V2Te3 (R-3c) / LDA / density of electronic states g(E) within roughly 0.4 eV on either side of the Fermi level 0.863 states/eV per atom / max. atomic spin moment ms 2.154 μB
Al2Ni2PtRu (P4mm), neutral Al antisite on the Ni site (13-fold site), supercell of 24 atoms / HSE06 / density of electronic states g(E) within roughly 0.4 eV on either side of the Fermi level 0.546 states/eV per atom
Al2CN5Ti8 (P-3m1), O replacing N (site 3 of 3), 5% O doping / PBEsol+DMFT / largest persistent d-electron local moment in the paramagnet 0.114 μB / max. instantaneous d moment 1.537 μB
AgAlCuGaSe4 (Pm) / PBEsol / mean atomic volume 23 Å^3/atom
CoNi14Pd (Amm2), neutral Ni vacancy (site 5 of 7), supercell of 48 atoms / PBEsol / density of electronic states g(E) within roughly 0.4 eV on either side of the Fermi level 1.499 states/eV per atom / spin polarization near the Fermi level -67.42 % / total magnetic moment per cell 32.42 μB / max. atomic spin moment ms 1.849 μB
hexagonal Ga2S3 (P61), B substituting for Ga (site 2 of 2), 1 in 12 / HSE06 / substitution energy 1.4 eV
C5Ta2WZr2 (C2/m) / r2SCAN+SOC / density of electronic states g(E) within roughly 0.2 eV on either side of the Fermi level 0.322 states/eV per atom
GeNb (001) surface (P2_13), film 15.3 angstroms in thickness / HISS / calculated VBM–CBM gap 0.0 eV
Cu8GeSn (P422) / r²SCAN / K0 120 GPa
Cu2Ru3TaTi4 (Cm), neutral Ru antisite on the Ti site (site 3 of 4), supercell of 30 atoms / r²SCAN / mean radial shift ⟨Δr⟩ of the defect's first neighbours (negative if inward) 0.154 Å / largest displacement of a host atom 0.289 Å
Mg5Rh6V (010) surface (Cmmm), film 19.4 angstroms in thickness / N12 / density of electronic states g(E) within roughly 0.2 eV on either side of the Fermi level 0.463 states/eV per atom
CCrMo2N2 (P-6m2) / r²SCAN / density of electronic states g(E) within roughly 0.4 eV on either side of the Fermi level 0.589 states/eV per atom
LiYbPb (P-6m2), (11-20) surface, 7.3 Å film / r²SCAN (remark: doubtful) / density of electronic states g(E) within roughly 0.2 eV on either side of the Fermi level 4.180 states/eV per atom
Ag4Ge2HgS7 (Cc), Zn replacing Ag (site 4 of 4), substituted fraction x = 1/8 / HSE06 / calculated widest gap in the density of states around EF 1.212 eV / calculated energy gap between occupied and unoccupied states 0.000 eV
TiMo4 (R-3m), (10-11) surface, 11.0 Å film / HSE06 / work function Φ 3.4 eV
As3Ca2Rh4Ti (P-4m2), Pb replacing As (4-fold site), substituted fraction x = 1/9 / HSE06 / density of electronic states g(E) within roughly 0.4 eV on either side of the Fermi level 0.448 states/eV per atom